Computed values

At the r2SCAN on r2SCAN+rVV10 geometries level, a C atom (in CH3; bonded to 3 H, and to O of the surface) of reacted CH2 (turned into CH3 (with H from the slab, on O)) on hydroxylated m-HfO₂(-111) with terminal and bridging OH coverages of 2.3 and 2.3 nm⁻² (coverage = 0.76/nm2) (remark: other products may be lower) shows a ground-state partial charge on C from Bader analysis of 0.55 e, a q_Bader(C) with the core hole (hole charge included) of -0.56 e and an adsorbate's uptake of Bader electrons in response to core ionisation (overstates the charge transfer) of 0.63.
At the r2SCAN on r2SCAN+rVV10 geometries level, a C atom (in C3H5O2; bonded to 3 H and C) of reacted EtCOOH (split into C3H5O2 (on Ta) and H (on Ta)) on clean, distorted cubic TaN(100) surface (coverage = 0.65/nm2) (remark: the thin slab distorts; the surface is metastable, as it has a lower form; other products may be lower) shows a ground-state partial charge on C from Bader analysis of 0.07 e.
At the r2SCAN on r2SCAN+rVV10 geometries level, a C atom (in C2H6B; bonded to 3 H and B, and to Ir of the surface) of reacted BMe3 (split into C2H6B (on Ir) and CH3 (on Ir)) on bare Ir(111) (coverage 0.98 per nm²) (remark: other products may be lower) shows a ground-state partial charge on C from Bader analysis of -0.66 e, a q_Bader(C) with the core hole (hole charge included) of -1.36 e and an adsorbate's uptake of Bader electrons in response to core ionisation (overstates the charge transfer) of 0.63.
According to r2SCAN on r2SCAN+rVV10 geometries, a C atom (bonded to 3 H and C) of intact adsorbed acetic acid on a-Al₂O₃ with OH coverage of 7.2 nm⁻² (coverage = 0.90/nm2) (remark: one small patch, and a learned potential made the glass; the surface is metastable, as it has a lower form) has a ground-state partial charge on C from Bader analysis of 0.01 e, a q_Bader(C) with the core hole (hole charge included) of -1.12 e and an adsorbate's uptake of Bader electrons in response to core ionisation (overstates the charge transfer) of 0.09.
According to DFT-r2SCAN, a Ru substitutional on Si in 4H-silicon carbide (#186) (4H, q = 0, Si site (4 × C at 1.89–1.90 Å)) has a mean net Bader charge of 2 carbon atoms located 2.0 Å from the center of the defect (algebraically lower of 2 site types there) of -2.25 e, an average Bader charge of 2 C atoms 2.0 Å from the defect center (higher-valued of 2 types at that distance) of -2.21 e and an average net Bader charge of 11 silicon atoms at a distance of 3.1 Å from the defect centre of 2.73 e.
According to r2SCAN on r2SCAN+rVV10 geometries, a C atom (bonded to 2 C and F, and to 2 Mo of the surface) of intact adsorbed hexafluorobutadiene on pristine Mo(110) (coverage = 0.89/nm2) (remark: at best metastable, as a reacted form is lower) has a ground-state partial charge on C from Bader analysis of 0.01 e, a q_Bader(C) with the core hole (hole charge included) of -0.78 e and an adsorbate's uptake of Bader electrons in response to core ionisation (overstates the charge transfer) of 0.89.
At the r2SCAN on r2SCAN+rVV10 geometries level, a C atom (bonded to 3 H and C) of intact adsorbed BuSH on Ru(0001)-p(2×2)-O (θ = 1/4, hcp sites) (coverage = 0.99/nm2) shows a ground-state partial charge on C from Bader analysis of 0.01 e, a q_Bader(C) with the core hole (hole charge included) of -1.12 e and an adsorbate's uptake of Bader electrons in response to core ionisation (overstates the charge transfer) of 0.34.
According to r2SCAN on r2SCAN+rVV10 geometries, a C atom (bonded to H and 2 C; one of 2 alike) of intact adsorbed Pt(MeCp)Me3 on clean (100) surface of silicon with p(2×2) ordering of buckled dimers (coverage = 0.85/nm2) (remark: partly dissociated, with a bond stretched by over 18%; at best metastable, as a reacted form is lower; less sure, as electrons probably drifted into a level that the hole pulls down) has a q_Bader(C) with the core hole (hole charge included) of -1.24 e and an adsorbate's uptake of Bader electrons in response to core ionisation (overstates the charge transfer) of 0.25.
At the r2SCAN on r2SCAN+rVV10 geometries level, a C atom (bonded to H, N and 2 C; C-N 1.47 Å, C-C 1.52 to 1.53 Å) of gaseous N,N'-diisopropyl-N'',N''-dimethylguanidine (Hguan) (isolated, in vacuum) shows a ground-state partial charge on C from Bader analysis of 0.39 e and a q_Bader(C) with the core hole (hole charge included) of -0.74 e.
According to r2SCAN on r2SCAN+rVV10 geometries, a C atom (bonded to 3 F and C; C-F 1.34 to 1.35 Å, C-C 1.53 Å) of intact adsorbed hexafluoroacetylacetone (enol) on β-Si3N4(0001) with 6.0 NH2 and 6.0 NH per nm² (coverage 0.67 per nm²) (remark: at best metastable, as a reacted form is lower) has a ground-state partial charge on C from Bader analysis of 1.78 e.
According to r2SCAN on r2SCAN+rVV10 geometries, a C atom (in C12H31MoN4; bonded to 3 H and C; one of 6 alike) of reacted Mo(NtBu)2(NMe2)2 (turned into C12H31MoN4 (with H from the slab, on O)) on a-SiO₂ with OH coverage of 4.1 nm⁻² (coverage = 0.34/nm2) (remark: one small patch, and a learned potential made the glass; the surface is metastable, as it has a lower form; other products may be lower) has a ground-state partial charge on C from Bader analysis of 0.01 e, a q_Bader(C) with the core hole (hole charge included) of -1.10 e, an adsorbate's uptake of Bader electrons in response to core ionisation (overstates the charge transfer) of 0.07 and a full span of initial-state C 1s XPS shifts within the set of like atoms (highest − lowest) of 0.35 eV.
According to r2SCAN on r2SCAN+rVV10 geometries, a C atom (in C4H12NSi; bonded to 3 H and Si; one of 2 alike) of reacted SiMe2(NMe2)2 (split into C4H12NSi (on Al and N) and C2H6N (on Al)) on clean AlN(10-10) slab (coverage = 1.08/nm2) (remark: other products may be lower) has a ground-state partial charge on C from Bader analysis of -0.79 e, a q_Bader(C) with the core hole (hole charge included) of -1.42 e and an adsorbate's uptake of Bader electrons in response to core ionisation (overstates the charge transfer) of 0.16.
According to r2SCAN on r2SCAN+rVV10 geometries, a C atom (bonded to 3 H and C; one of 3 alike) of intact adsorbed tBuNH2 on clean NiAl(110) slab (coverage = 1.08/nm2) has a ground-state partial charge on C from Bader analysis of -0.04 e and a full span of initial-state C 1s XPS shifts within the set of like atoms (highest − lowest) of 0.30 eV.
At the r2SCAN on r2SCAN+rVV10 geometries level, a C atom (bonded to H, 2 C and Ru; one of 8 alike) of intact adsorbed RuCp2 on clean RuAl(110) slab (coverage = 1.00/nm2) (remark: at best metastable, as a reacted form is lower) shows a ground-state partial charge on C from Bader analysis of -0.15 e and a full span of initial-state C 1s XPS shifts within the set of like atoms (highest − lowest) of 0.08 eV.
At the r2SCAN on r2SCAN+rVV10 geometries level, a C atom (in C6H5CoO; bonded to H, 2 C and Co; one of 5 alike) of reacted CoCp(CO)2 (split into C6H5CoO (on W) and CO (on W)) on pristine W(110) (coverage = 0.88/nm2) (remark: other products may be lower) shows a ground-state partial charge on C from Bader analysis of -0.07 e, a q_Bader(C) with the core hole (hole charge included) of -1.23 e, an adsorbate's uptake of Bader electrons in response to core ionisation (overstates the charge transfer) of 0.82 and a full span of initial-state C 1s XPS shifts within the set of like atoms (highest − lowest) of 0.25 eV.
At the r2SCAN on r2SCAN+rVV10 geometries level, a C atom (in C6H6N; bonded to N and 2 C, and to Y of the surface) of the adsorbed product of the step OH* + aniline → NHPh* + H2O on hydroxylated bixbyite Y₂O₃(111) substrate with 3.1 × 10¹⁴ bridging OH groups/cm² (coverage = 0.52/nm2) (remark: the product may have lower forms) shows a ground-state partial charge on C from Bader analysis of 0.54 e, a q_Bader(C) with the core hole (hole charge included) of -0.77 e and an adsorbate's uptake of Bader electrons in response to core ionisation (overstates the charge transfer) of 0.19.